| Compound | Case | Functional | Remark | Mo 3d5/2 XPS peak position on a Fermi-referenced binding-energy scale calibrated with one measured line [eV] | Mo 3d5/2 core-level shift with respect to the substrate line [eV] |
|---|---|---|---|---|---|
| Mo(110)-(2×1)-O (θ = 1/2, 3-fold hollow sites) | surface Mo atom (bonded to H, O and 10 Mo; 1.2 Å below the adsorbate-free surface's top heavy atom) beside reacted H2S (split into SH (on Mo) and H (on Mo)), coverage 0.89 × 10¹⁴ cm⁻² | RPBE ΔSCF on r2SCAN+rVV10 geometries | other products may be lower | 228.03 | 0.13 |